## C15H13N3O2S (space group No. 2)
r²SCAN+rVV10 results
mean Bader atomic volume of carbon: 10.5 Å^3
mean Bader atomic volume of hydrogen: 6.5 Å^3
mean Bader atomic volume of oxygen: 19.0 Å^3
mean Bader atomic volume of nitrogen: 14.2 Å^3
mean Bader atomic volume of sulfur: 6.2 Å^3

## C22H12F8N6NiO2 (space group No. 2)
r²SCAN+rVV10 shifted to the HSE06 gap results
lowest photon energy with direct absorption coefficient α_dir ≥ 1 μm⁻¹: 2.88 eV
calculated absorption onset energy minus bandgap: 0.01 eV
lowest photon energy with direct absorption coefficient α_dir ≥ 10 μm⁻¹: 2.90 eV
direct-transition absorption coefficient α(589 nm): 0.00 per μm
maximum theoretical PV efficiency for a 0.5-micrometer-thick absorber (direct absorption only): 5.3 %

## Mg4Au5Sb (space group No. 123)
r2SCAN results
imaginary part of the interband dielectric function at 0.5 eV: 129
imaginary part of the interband dielectric function at 0.75 eV: 99
imaginary part of the interband dielectric function at 1 eV: 70
imaginary part of the interband dielectric function at 1.25 eV: 39
imaginary part of the interband dielectric function at 1.5 eV: 32
imaginary part of the interband dielectric function at 2 eV: 17

## Li4Y3ThS8 (space group No. 166)
r2SCAN results
free-carrier plasma energy without interband screening: 2.34 eV
minimum unscreened plasma energy over polarizations: 2.17 eV
lowest-energy plasmon: 0.95 eV
interband absorption edge: 1.37 eV
transparency window width above the plasmon energy: 0.41 eV
solar absorptance at zero transmittance: 80 %

## Nb2Ni9Pd (space group No. 123)
r2SCAN results
atomic volume: 11.9 A^3/atom

## Na2CeVO4 (space group No. 10)
r²SCAN+U shifted to the HSE06 gap results
calculated absorption onset energy minus bandgap: 0.07 eV
lowest photon energy with direct absorption coefficient α_dir ≥ 10 μm⁻¹: 1.99 eV
maximum theoretical PV efficiency for a 0.5-micrometer-thick absorber (direct absorption only): 21.7 %

## NaTiVS4 (space group No. 8)
r2SCAN results
calculated energy gap: 0.23 eV

## AgTaS2 (space group No. 194)
r2SCAN results
formation energy per atom: -0.90 eV/atom

## ErNi4Au (space group No. 216)
r2SCAN results
optical reflectivity R at 450 nm: 59 %
optical reflectivity R at 550 nm: 65 %
optical reflectivity R at 633 nm: 66 %
optical reflectivity R at 650 nm: 66 %

## LaPtIn4 (space group No. 63)
r2SCAN results
La 5d PDOS per atom integrated over occupied states: 2.2
centroid of the occupied La 5d PDOS (E_F = 0): -2.42 eV
La 4f PDOS per atom integrated over occupied states: 0.2
centroid of the occupied La 4f PDOS (E_F = 0): -1.38 eV
Pt 5d PDOS per atom integrated over occupied states: 9.0
centroid of the occupied Pt 5d PDOS (E_F = 0): -3.66 eV

## TlRuO4Cl (space group C2/m)
r²SCAN+rVV10 results
formation energy per atom: -0.80 eV/atom

## Ta15Nb (space group Cmmm)
r2SCAN results
atomic volume: 18.1 A^3/atom

## Ti2SbSe6 (space group No. 12)
r²SCAN+rVV10 results
absolute value of eQV_zz/h at the antimony nucleus: 55.6 MHz
highest ν_NQR(Sb): 16.3 MHz

## NaAg2RhF8 (space group P-1)
HSE06 results
maximum magnitude of the atomic-sphere moment μ(Rh): 0.61 μB
maximum magnitude of the atomic-sphere moment μ(Ag): 0.31 μB
maximum magnitude of the atomic-sphere moment μ(F): 0.15 μB

## CoPd2Pt9 (space group No. 123)
r2SCAN results
magnetic moment: 0.00 Bohr magnetons per atom

## 4H-SiC (space group No. 186)
r²SCAN shifted to the HSE06 gap results
lowest photon energy with direct absorption coefficient α_dir ≥ 1 μm⁻¹: 4.96 eV
calculated absorption onset energy minus bandgap: 1.82 eV
lowest photon energy with direct absorption coefficient α_dir ≥ 10 μm⁻¹: 5.47 eV
direct-transition absorption coefficient α(589 nm): 0.00 per μm
maximum theoretical PV efficiency for a 0.5-micrometer-thick absorber (direct absorption only): 0.0 %

## CrFeRh (space group No. 107)
r2SCAN results
bulk elastic modulus: 161 GPa

## Rb6NpO6 (space group No. 148)
r²SCAN+U results
atomic volume: 21.6 A^3/atom

## ordered Hf0.5Zr0.5As0.5P0.5 (space group No. 187)
r2SCAN results
calculated energy gap: 0.00 eV

## Mg8Pt6Sb (space group No. 148)
r2SCAN results
imaginary part of the interband dielectric function at 0.5 eV: 102
imaginary part of the interband dielectric function at 0.75 eV: 61
imaginary part of the interband dielectric function at 1 eV: 37
imaginary part of the interband dielectric function at 1.25 eV: 22
imaginary part of the interband dielectric function at 1.5 eV: 17
imaginary part of the interband dielectric function at 2 eV: 14

## Lu2GeI2 (space group R-3m)
r²SCAN+rVV10 results
formation energy per atom: -1.32 eV/atom

## PmTmCl3 (space group No. 12)
r²SCAN+rVV10 shifted to the HSE06 gap results
refractive index for 589 nm light polarised at an angle of 15° to the a-axis: 1.53
RI at 589 nm (along b): 3.27
refractive index at 589 nm at 42° to the c axis: 2.80

## Ca3Pt4Al4 (space group I-43m)
r2SCAN results
absolute value of eQV_zz/h at the aluminum nucleus: 1.16 MHz
highest ν_NQR(Al): 0.349 MHz

## CrAmOS2 (space group No. 12)
r2SCAN results
nearest-neighbour Cr–O distance: 1.96 Å
nearest-neighbour Am–O distance: 2.30 Å
nearest-neighbour Cr–S distance: 2.42 Å

## Rb3Ac2ScTe6 (space group No. 12)
r²SCAN+rVV10 results
principal EFG component V_zz at the Sc site: -0.26 ×10²¹ V/m²
η_Q(Sc): 0.35
absolute value of eQV_zz/h at the scandium nucleus: 1.38 MHz
highest ν_NQR(Sc): 0.293 MHz
principal EFG component V_zz at the Ac site: 7.24 ×10²¹ V/m²
η_Q(Ac): 0.05

## PrSCl (space group No. 14)
r²SCAN+rVV10 results
Pr 5d PDOS per atom integrated over occupied states: 1.7
S 3p PDOS per atom integrated over occupied states: 4.7
centroid of the occupied S 3p PDOS (E_VBM = 0): -1.36 eV
Cl 3p PDOS per atom integrated over occupied states: 5.5
centroid of the occupied Cl 3p PDOS (E_VBM = 0): -2.95 eV

## ordered CuIn1.5Ga4.5 (space group No. 71)
r2SCAN results
ratio of absorption cross-section to particle volume for a small sphere suspended in water at wavelengths of 400 to 700 nm: 4.9 μm²/μm³
ratio of absorption cross-section to particle volume for a small sphere suspended in water at wavelengths of 700 to 1350 nm: 1.5 μm²/μm³

## ScIr3Ge7 (space group No. 167)
r2SCAN results
Sc 3d PDOS per atom integrated over occupied states: 1.7
centroid of the occupied Sc 3d PDOS (E_F = 0): -3.26 eV
Ir 5d PDOS per atom integrated over occupied states: 8.0
centroid of the occupied Ir 5d PDOS (E_F = 0): -4.20 eV
Ge 4s PDOS per atom integrated over occupied states: 1.4
centroid of the occupied Ge 4s PDOS (E_F = 0): -9.57 eV

## Li7Co5O12 (space group P-1)
r²SCAN+U results
electron density-of-states effective mass: 12 m_e
effective density of states at the conduction band edge at 300 K: 1.1e+21 per cm³
spacing of the two lowest conduction bands in the spin channel of the CBM: 0.41 eV
hole eff. mass: 5.2 m_e
density-of-states mass m_d* for holes: 15 m_e
effective density of states in the valence band at 300 K: 1.5e+21 per cm³

## Mo2GeC (space group P63/mmc)
r2SCAN results
Fermi-level density of states: 0.51 per eV per atom

## Rb3YF7 (space group No. 8)
r²SCAN shifted to the HSE06 gap results
RI (long-wavelength limit): 1.45
optical dielectric constant: 2.11
refractive index at a wavelength of 589 nm: 1.48
long-wavelength birefringence: 0.114
Δn at 589 nm: 0.146
constringence: 17

## Cs4Co3F10 (space group P-1)
r²SCAN+U results
modulus of rigidity: 15.9 GPa
tensile modulus: 41.7 GPa
Poisson's ratio ν: 0.32
calculated density: 4.77 g/cc
inverse volume compressibility: 37.8 GPa
universal anisotropic index: 0.06